Computed values

RPBE + transition-state theory with r2SCAN vibrations run on Si adatom on the Si-terminated (101̄1) surface of C40 NbSi₂, most stable rearrangement of the surface atoms found with 1×1 periodicity (remark: the same calculation in r2SCAN missed its lab check on pure metals' adatoms; this form of the face wouldn't be stable in equilibrium) finished: log10 of the [010]-direction defect diffusion coefficient in cm²/s at 300 °C = -4.8
rev-vdW-DF2 run on Ru_Mo in Mo₃Si(110) (Si-terminated, site depth 1.5 Å) (remark: this method missed its lab check on pure metals) finished: substitutional formation energy E_form (Ru supplied by solid ruthenium, Mo removed to solid molybdenum) = 0.32 eV, segregation energy E_seg with respect to the same type of site at a depth of 4.1 Å (negative if this site is favoured) = -0.16 eV
r2SCAN+rVV10 run on hydroxylated low-cristobalite SiO₂(101) with 4.9 non-geminal silanols per nm², after 3.7 HCl per nm² have adsorbed, cell area 1.63 nm² (remark: from a provisional projection) finished: avg. ICOHP (Si–O back bonds, intact), before modification, surface Si binding 1 added Cl = -9.00 eV, final-state average ICOHP of the unbroken back bonds to O of surface Si atoms having 1 added Cl neighbours = -8.86 eV
rev-vdW-DF2 run on reaction Me-amd* → CH3NC(CH2)NCH3* + H* on Si-terminated CoSi2(111), Me-amd: N,N'-dimethylacetamidinate (remark: this method missed its lab check) finished: transition-state energy relative to the adsorbed reactant = 0.87 eV
r2SCAN+rVV10 run on bare (010) surface of NiSi (space group Pnma, b < a and b < c), surface Si atom (bonded to 4 Ni and Si, and to F of the adsorbate; 0.1 Å above the adsorbate-free surface's top heavy atom) beside reacted CF2 (split into CF (on Ni and Si) and F (on Si)), adsorption density 0.89 nm⁻² (remark: the thin slab distorts; the surface is metastable, as it has a lower form; other products may be lower) finished: length of the shortest silicon–nickel bond = 2.26 angstrom, maximum Si–Ni bond length = 2.35 angstrom, interatomic distance between bonded Si atoms = 2.58 angstrom, length of the Si-F bond to the adsorbed species = 1.61 angstrom
binary-encounter-Bethe (BEB) theory on Hartree-Fock orbitals with an ωB97M-V threshold run on gaseous GeOI, name: iodooxogermanium (remark: not checked against measurements; its ionization threshold is unsure) finished: Maxwellian EII rate coefficient at kT_e = 2 eV = 3.9e-16 m³/s, Maxwellian EII rate coefficient at kT_e = 3 eV = 3e-15 m³/s, Maxwellian EII rate coefficient at kT_e = 5 eV = 1.7e-14 m³/s, Maxwellian EII rate coefficient at kT_e = 10 eV = 7.8e-14 m³/s
r2SCAN ΔSCF on r2SCAN+rVV10 geometries run on bare Ru(0001), Cl atom (bonded to 3 Ru of the surface; one of 2 alike) of the adsorbed product of the step TiCl3* → TiCl2* + Cl* (earlier: TiCl4 dissociates at its bond to Cl), coverage 0.99 per nm² (remark: its lab check passed, but had no case like this; the product may have lower forms) finished: Cl 2p3/2 binding energy (referenced to the Fermi level, calibrated to one measured line) = 198.85 eV
DD-PBE0 run on O-site F in amorphous In-Ga mixed oxide ([In]:[Ga] = 1:2), O site with original O–Ga bond lengths of 1.88, 1.94, 2.03 and 2.07 Å, EF at the CBM, referenced to ½F₂ and ½O₂ (remark: a learned potential made the glass; not checked against measurements; one site in one model) finished: formation energy at charge +1 = 0.08 eV
LAK + Boltzmann transport with a constant mean free path run on PtSrGe₃ (space group I4mm), crystal structure from r2SCAN (remark: the same calculation in r2SCAN missed its lab check) finished: ordinary Hall coefficient for B ∥ a and ωcτ ≪ 1 at 295 K (RH < 0 for electrons) = 0.523 ×10⁻¹⁰ m³/C, low-field ordinary Hall coefficient RH at 295 K for B ∥ c = 4.56 ×10⁻¹⁰ m³/C, directional mean of the ordinary Hall coefficient for ωcτ ≪ 1 at 295 K (RH < 0 for electrons) = 1.87 ×10⁻¹⁰ m³/C
r2SCAN run on interstitial C at the coincidence interface of B20 CoSi(001) with bcc Ta(110), most stable site, one solute atom per 1.15 nm², matched at 6:15 surface cells, rotated by 1°, Ta strained by 2.7% and -3.2% (remark: an idealized interface, with no sites tried inside the Ta; the host has moments that may be an artifact; the interface was relaxed in a higher electronic state) finished: minimum C-Co distance from the solute = 2.04 angstrom, minimum C-Ta distance from the solute = 2.06 angstrom, atoms-in-molecules (AIM) charge of the C solute atom = -1.83 e, volume of the Voronoi polyhedron around the C solute = 9.9 Å3
LAK on r2SCAN geometries run on amorphous phase of In-Ga-Zn-O with 2:2:1 cation stoichiometry, Ga atom (bonded to 4 O; 3.03 Å from the defect) at interstitial H (charge -1; as a hydroxyl; nearest metals In at 2.6 Å, In at 2.8 Å, In at 2.9 Å, Ga at 3.0 Å and In at 3.1 Å) (remark: such values missed their lab check; a learned potential made the glass; the structure isn't a minimum in HSE06; metals trap two of the electrons, and in HSE06 such forms are almost never as stable as charge +1; includes a lasting rearrangement of the glass) finished: ⁷¹Ga quadrupole coupling constant (C_Q) = 12.0 MHz
ωB97X-D3(BJ) run on the gas-phase protolysis Ni(tmeda)Cl2 + CH3OH → Ni(tmeda)(CH3O)Cl + HCl, tmeda: tetramethylethylenediamine finished: ΔS of reaction at 1 bar and 298 K = -11.4 J/(mol K), reaction zero-point energy change ΔE_ZPE = -13.6 kJ/mol
rev-vdW-DF2 run on dissociation of adsorbed CH₃CH(CH₂)CH₃ into adsorbed CH₃C(CH₂)CH₃ and H on the Al/Sc-terminated Al₃Sc(111) surface (remark: this method missed its lab check) finished: transition-state energy relative to the adsorbed reactant = 0.65 eV
rev-vdW-DF2//r2SCAN+rVV10 run on AlMe3 adsorbed on Si(100)-(2×1), with one OH and one H on each dimer, and every OH on the same side of the row, molecularly adsorbed at 0.85 per nm² (remark: not checked against measurements; at best metastable, as a reacted form is lower in r2SCAN+rVV10) finished: adsorption energy with respect to half a free trimethylaluminum dimer = -0.71 eV
harmonic transition-state theory on optB88-vdW//rev-vdW-DF2 run on decomposition of surface-bound CCCC to 2 surface-bound C2 fragments on the Mo(110) facet (remark: the same calculation in rev-vdW-DF2 missed its lab check on barriers) finished: log10 of the forward rate constant in s⁻¹ at 200 °C = 7.5, log10 of the forward rate constant in s⁻¹ at 300 °C = 8.5, log10 of the forward rate constant in s⁻¹ at 400 °C = 9.1, log10 of the backward rate constant in site⁻¹ s⁻¹ at 300 °C and unit coverages = -0.3
transition-state theory on RPBE//r2SCAN+rVV10 run on H/AlN(0001), with the reaction site excluded from the H coverage, reaction Ga(CH3)3(g) + NH2* → NH(Ga(CH3)2)* + CH4(g) (exchange with a surface group; the two bonds swap partners) at a surface Al atom, fractional H surface coverage 0.75, Al-H at a neighbouring site, slab supercell with 1.00 nm² surface area per side (remark: not checked against measurements; a lower path may exist; the surface rearranged as it relaxed) finished: lg(r/s⁻¹) per free surface site, gas → TS, 1 Torr, 1100 °C = -5.8, lg(r/s⁻¹) per free surface site, gas → TS, 1 Torr, 1350 °C = -4.7, lg(r/s⁻¹) per free surface site, gas → TS, 1 Torr, 1600 °C = -4.0
scalar-relativistic r2SCAN run on an isolated pair of neutral Ni and Re atoms, lowest electronic state found finished: splitting between the two lowest-energy electron configurations found (R = 0.35 Å) = 0.83 eV, splitting between the two lowest-energy electron configurations found (R = 0.4 Å) = 0.49 eV, splitting between the two lowest-energy electron configurations found (R = 0.45 Å) = 0.11 eV, splitting between the two lowest-energy electron configurations found (R = 0.5 Å) = 0.49 eV, splitting between the two lowest-energy electron configurations found (R = 0.7 Å) = 0.52 eV, splitting between the two lowest-energy electron configurations found (R = 0.8 Å) = 0.48 eV
optB88-vdW//rev-vdW-DF2 run on Al(EtCp)I2 adsorbed on Al/Co-terminated CoAl(110) (remark: the same calculation in rev-vdW-DF2 missed its lab check; a bond is so stretched that an adsorbate may be little more than its pieces; some starts fell apart, so it may be short-lived) finished: adsorption energy E_ads (negative = bound) = -3.84 eV, formation energy (reference phases: Al(s), CH₄(g), HI(g), H₂(g)) = 0.89 eV
RPBE//rev-vdW-DF2 run on Al₂Cu (111) (space group I4/mcm), outer planes as cut: Al/Al2/Al/Cu2 at depths of 0.0/0.6/1.2/1.4 Å, axes: 6.0 × 6.0 × 4.9 Å (remark: not checked against measurements) finished: specific surface energy (at mid-range chemical potentials) = 1.07 J m⁻²
LDA on r2SCAN+rVV10 geometries run on 180° polarization domain wall on (101̄0) in wurtzite-structure Al₀.₉₂₆Mg₀.₀₃₇Hf₀.₀₃₇N, inversion boundary IDB* with zigzag structure, one sample of random alloy disorder on 216 sites (remark: not checked against measurements) finished: domain-wall energy = 238 mJ/m², average Peierls-type barrier for one-step motion of a flat domain wall = 465 mJ/m²
RPBE run on interstitial F at the Σ7 (321)[-111] symmetric tilt grain boundary in CsCl-type NiAl, one segregated atom for every 0.92 nm² of boundary (remark: not checked against measurements) finished: minimum segregation energy over all sites, referenced to an interstitial site in bulk NiAl (negative = attractive) = -1.66 eV
r2SCAN on r2SCAN+rVV10 geometries run on free-standing rock-salt (Fm-3m) MgO(100) slab with 7 cation layers, 3×3 cell, bare, doped with 1 Ca for Mg per 79 Å² cell, dopants in the second cation layer (remark: not checked against measurements) finished: solution energy (taking up rock-salt CaO and giving off rock-salt MgO) = 1.106 eV per Ca, vacuum-level offset of the doped film minus that of the undoped film (dopant-side face relative to the opposite face) = 0.03 eV
r2SCAN with semicore states run on amorphous ternary oxide containing gallium and zinc in a mole ratio of 2 to 1, 48 Ga atoms, quenched structure 2, no defects (remark: such values missed their lab check; a learned potential made the glass) finished: mean abs(C_Q) of Ga-71 over all sites = 18.3 MHz, mean abs(C_Q) of ⁷¹Ga (37 sites, Ga–O CN = 4) = 19.4 MHz, mean abs(C_Q) of ⁷¹Ga (10 sites, Ga–O CN = 5) = 14.1 MHz
transition-state theory on ωB97M-V//r2SCAN+rVV10 run on amorphous HfO2 with 6.7 OH per nm², reaction O-H* + SiMe3(OMe) → O-SiMe3* + MeOH (SiMe3(OMe) = methoxytrimethylsilane), 1.19 nm² cell, gas at 10 Pa (remark: r2SCAN+rVV10 missed its lab check on sticking probabilities; one patch of a glass that a learned potential made) finished: Arrhenius activation energy Ea with the adsorbed state as initial state, T = 250 °C = 1.12 eV, log10[k(250 °C)/s⁻¹] for the adsorbed precursor state reacting = 1.0, log10 kr (reverse reaction, kr in s⁻¹) at 250 °C = 3.5, base-10 logarithm of the reactive sticking coefficient, 250 °C = -5.3